DFT results

Calculations on vacancy-mediated Rh diffusion in NiAl in Pm-3m, cubic (on the Ni sublattice, in a pair with one Ni vacancy) with PBEsol on r2SCAN geometries (remark: the same calculation in r2SCAN missed its lab check) yield an activation energy of diffusion at a fixed vacancy concentration of 3.05 eV.
Calculations on vacancy-mediated W diffusion in HfN in Fm-3m, cubic (on the Hf sublattice, in a pair with one Hf vacancy) with RPBE on r2SCAN geometries (remark: the same calculation in r2SCAN missed its lab check) yield an activation energy of diffusion at a fixed vacancy concentration of 3.80 eV.